compound	symmetry	system	theory	result
Al6AsP2Sb3	Cm	-	DFT-PBE	bulk modulus 60 GPa
W4SSe7	P3m1	Fe substituting for W (site 1 of 4), 1 in 12	PBE+D3(BJ)	substitution energy 2.1 eV